Computed values

TaNb2W2Mo (Amm2) by DFT-LDA → density of electronic states g(E) within roughly 0.2 eV on either side of the Fermi level 0.644 states/eV per atom
SrGa4 (I4/mmm, #139) by HSE (remark: without LO-TO splitting) → top zone-centre optical mode 225 cm-1
In6NP5 (Pmm2, #25) by GGA-PBEsol → average volume per atom 23.5 Å³ per atom
Y2La2ON3 (Pm, #6) by GGA-PBEsol → ⟨d⟩ from the Y site to its 6 NNs 2.440 Å
Rh5Au (P4/mmm) by optB88-vdW → density of electronic states g(E) within roughly 0.2 eV on either side of the Fermi level 1.497 states/eV per atom
Cu3Au-type HfIr3, at 2 GPa by vdW-DF-cx → density of electronic states g(E) within roughly 0.2 eV on either side of the Fermi level 0.693 states/eV per atom, mean Fermi speed 5.104 10⁵ m/s
K5H4Cl (Immm, #71) by r2SCAN+D4 (remark: doubtful) → mh* (harmonic average over directions) 2.514 m_0
MgNbVO2F8 (Cm, #8) by r2SCAN+D3(BJ) (remark: doubtful: two programs disagree under rVV10) → unit cell dimension c 7.590 Å, mean V NN distance 1.549 Å
MgZnIn (P-62m, #189) by HSE → calculated band gap 0.00 eV
SrHfN2 (P4/nmm, #129), on the lattice of BaHfN2 by HSE → calculated band gap 2.67 eV
Cu2CdGeSe3Te (Cm, #8), -1% uniaxial strain along [010] by r²SCAN (remark: doubtful: the gap is so narrow that the bands may be crossed or inverted) → calculated band gap 0.11 eV
BeZn3Se4 (P-43m, #215) by GGA-PBEsol → average volume per atom 20.9 Å³ per atom